formula & theory & remark & log10 of the desorption rate constant in s⁻¹ at 200 °C & log10 of the desorption rate constant in s⁻¹ at 300 °C & log10 of the desorption rate constant in s⁻¹ at 400 °C \\
\hline
adsorbed CH₃Cl on Al/Ir-terminated IrAl(110) & detailed balance with unit sticking on rev-vdW-DF2 & this method missed its lab check on binding energies & 11.2 & 11.8 & 12.2 \\
BF3 adsorbed on Ir(211) & detailed balance with unit sticking on rev-vdW-DF2 & this method missed its lab check on binding energies & 12.5 & 12.8 & 12.9 \\
HCHO adsorbed on Ru(0001) & detailed balance with unit sticking on rev-vdW-DF2 & this method missed its lab check on binding energies & 3.1 & 5.5 & 7.2 \\
CH3NCH2 adsorbed on Mo/Si-terminated tetragonal MoSi2(110) & detailed balance with unit sticking on optB88-vdW//rev-vdW-DF2 & the same calculation in rev-vdW-DF2 missed its lab check on binding energies & -3.3 & 0.4 & 3.0 \\
SiCl₂I₂ on the silicon-terminated (021) surface of C49-phase TiSi₂ (lattice parameters a < c < b) & detailed balance with unit sticking on rev-vdW-DF2 & this method missed its lab check on binding energies & 10.8 & 11.8 & 12.4 \\
Si-terminated TiSi(210) slab with HI adsorbed (bulk axes b < c < a) & detailed balance with unit sticking on RPBE//rev-vdW-DF2 & the same calculation in rev-vdW-DF2 missed its lab check on binding energies & 13.4 & 13.6 & 13.7 \\
AlCpI2 adsorbed on Al/Co-terminated CoAl(110) & detailed balance with unit sticking on RPBE//rev-vdW-DF2 & the same calculation in rev-vdW-DF2 missed its lab check on binding energies; a bond is so stretched that an adsorbate may be little more than its pieces; close to its periodic image, so may depend on the cell's size & -2.1 & 1.7 & 4.3 \\
AlH₃ adsorbed on θ-CuAl₂(001) with Al termination & detailed balance with unit sticking on optB88-vdW//rev-vdW-DF2 & the same calculation in rev-vdW-DF2 missed its lab check on binding energies & -2.7 & 0.7 & 3.1 \\
adsorbed SiH₂Cl₂ on Ni/Si-terminated NiSi(111) & detailed balance with unit sticking on rev-vdW-DF2 & this method missed its lab check on binding energies & 12.0 & 12.5 & 12.9 \\
CO/δ-Ni₂Si(100) (Ni-terminated, axes b < a < c) & detailed balance with unit sticking on rev-vdW-DF2 & this method missed its lab check on binding energies & -3.3 & 0.0 & 2.2 \\
AlH(N(CH3)2)2 adsorbed on Al-terminated γ-TiAl(110) & detailed balance with unit sticking on RPBE//rev-vdW-DF2 & the same calculation in rev-vdW-DF2 missed its lab check on binding energies & 3.2 & 6.1 & 8.1 \\
SiClF₃* on Si-terminated TaSi₂(101̄2) & detailed balance with unit sticking on rev-vdW-DF2 & this method missed its lab check on binding energies & 13.3 & 13.6 & 13.8 \\